First-principles data

When monoclinic CdCu2SeSnTe3 (space group No. 8) (uniaxial [100] strain of -3%, laterally clamped) is calculated with DFT-HSE06, the calculated E_gap is 0.61 eV.

We ran DFT-r2SCAN on Mg2CdH6 (space group Fm-3m) and found that its E_form is 0.39 eV/atom.

When KPH (space group P1) (-1.5% uniaxial strain along [100]) is calculated with DFT-PBEsol (remark: doubtful), the hole conductivity effective mass (directional harmonic mean) is 1.578 m₀.

We ran DFT-r2SCAN on monoclinic Ag2BaS3SeSi (space group No. 4) and found that its atomic volume is 23.9 Å3/atom.

When rhombohedral Ir2MnSn4 (space group No. 166) is calculated with DFT-r2SCAN (remark: not the ground state; doubtful: it relaxed to a cell whose proportions differ from the given one's by over 8%; without LO-TO splitting), the highest optical phonon frequency at Γ is 182 cm-1.

We ran PET-OMat-S (machine-learned potential) on tetragonal Co2InTa (space group No. 123) and found that its C44 is 59.68 GPa, its Poisson's ratio (Voigt–Reuss–Hill average) is 0.340, its longitudinal sound speed in the polycrystalline material is 4.328 km s⁻¹, its transverse acoustic velocity v_T in polycrystalline form is 2.133 km s⁻¹ and its θ_D from elastic constants is 288.9 K.

When trigonal C3Ta3TiW2 (space group No. 156) is calculated with DFT-PBEsol, the atomic volume is 13.0 Å3/atom.

When trigonal S8SnTaW2 (space group No. 156) is calculated with rev-vdW-DF2, the calculated E_gap is 0.00 eV.

When C6Cl4S4 (space group P21/c) (+2.4% uniaxial strain along [001]) is calculated with r²SCAN+D3(BJ), the CBM effective mass is 1.39 m₀.

When Mn4GaZn (space group Cmmm) is calculated with SevenNet-l3i5 (machine-learned potential) (remark: without LO-TO splitting), the highest optical phonon frequency at Γ is 281 cm-1.

We ran rVV10 on tetragonal xenon difluoride (space group No. 139) (+0.75% uniaxial deformation along [001]) and found that its CBM effective mass is 1.21 m₀.

When hexagonal In2SSe (space group No. 187) is calculated with r²SCAN+D3(BJ), the atomic volume is 28.0 Å3/atom.